DFT results

Q: What does r2SCAN meta-GGA give for NbNiTi2 (space group P4/mmm, no. 123)?
A: The plasma frequency is 5.12 eV, the rms Fermi velocity is 3.74 ×10⁵ m/s, the resistivity times mean free path is 7.52 ×10⁻¹⁶ Ω m², the lowest plasma frequency is 3.49 eV, the highest plasma frequency is 5.76 eV and the resistivity times mean free path along best axis is 6.08 ×10⁻¹⁶ Ω m².

Q: What does r2SCAN meta-GGA give for AuBaSn (space group P-6m2, no. 187)?
A: The states at Fermi level with spin-orbit coupling is 0.55 per eV per atom.

Task: estimate the r2SCAN+U result for beta-NaO7P2Ti.
Answer: hole mass (along b) 5.6 m_e

Q: What does r2SCAN meta-GGA give for CuF6Tl2Zn (space group I4/mmm, no. 139)?
A: The distance to the next valence band of its spin is 0.06 eV.

Task: estimate the r2SCAN meta-GGA result for AgIn4Pt (space group P4/mmm, no. 123).
Answer: unscreened plasma energy of free electrons 7.22 eV, least unscreened plasma energy over polarisations 7.03 eV, lowest plasmon 11.10 eV, plasmonic quality −ε1/ε2 at 633 nm 0.36, sunlight absorbed by an opaque piece 25 % and daylight through a 10 nm film 19 %

Q: What does r2SCAN+rVV10 give for C14H17FN2O2S (space group P21)?
A: The electrons per atom (filled shells, C 2p) is 2.8, the band centre from the valence band top (filled shells, C 2p) is -4.98 eV, the electrons per atom (filled shells, H 1s) is 0.7, the band centre from the valence band top (filled shells, H 1s) is -5.09 eV, the electrons per atom (filled shells, O 2p) is 4.7 and the band centre from the valence band top (filled shells, O 2p) is -3.23 eV.

Q: What does r2SCAN meta-GGA give for FeIO6Pb (space group P312, no. 149)?
A: The largest spin moment within a sphere is 3.91 μB.

Q: What does r2SCAN+rVV10 give for C15H14Br2N2O3 (space group P-1, no. 2)?
A: The distance to the next valence band is 0.00 eV.

Q: What does r2SCAN shifted to the HSE06 gap give for K2O6PuY (space group Fm-3m, no. 225)?
A: The onset of direct absorption at 10 per μm is 3.21 eV, the direct absorption at 589 nm is 0.00 per μm and the efficiency of an ideal solar cell 0.5 μm thick by direct absorption is 2.8 %.

Task: estimate the r2SCAN meta-GGA result for Hf3Ir2Ga3 (space group P-62m).
Answer: quadrupole coupling size (Ga) 28.1 MHz and highest NQR line (Ga) 14.0 MHz

Q: What does r2SCAN meta-GGA give for Al4LaPd2Si (space group P4/nmm, no. 129)?
A: The absorption of a small sphere in water (400 to 700 nm) is 17 μm²/μm³ and the absorption of a small sphere in water (700 to 1350 nm) is 7.2 μm²/μm³.

Q: What does r2SCAN+U+rVV10 give for I12LiMn5 (space group C2/m, no. 12)?
A: The formation energy is -0.8 eV/atom.

Q: What does r2SCAN meta-GGA give for VMoGe4 (space group C2/m)?
A: The nearest neighbours (Ge–Ge) is 2.64 Å, the nearest neighbours (V–Ge) is 2.67 Å and the nearest neighbours (Mo–Ge) is 2.69 Å.

Q: What does r2SCAN+U+rVV10 give for F8Ge2W (space group P-1, no. 2)?
A: The elastic constant (C44) is 32.7 GPa, the elastic constant (C55) is 9.2 GPa, the elastic constant (C66) is 9.0 GPa, the elastic constant (C14) is 0.9 GPa, the elastic constant (C15) is 2.5 GPa and the elastic constant (C16) is -6.7 GPa.

Task: estimate the r2SCAN meta-GGA result for CaFLiNb2O6 (space group I-4m2, no. 119).
Answer: electron effective mass 0.58 m_e

Q: What does r2SCAN meta-GGA give for CsOsRhP2 (space group I-4m2)?
A: The plasma frequency is 2.61 eV, the rms Fermi velocity is 4.85 ×10⁵ m/s, the resistivity times mean free path is 37.5 ×10⁻¹⁶ Ω m², the lowest plasma frequency is 0.75 eV, the highest plasma frequency is 3.16 eV and the resistivity times mean free path along best axis is 26.3 ×10⁻¹⁶ Ω m².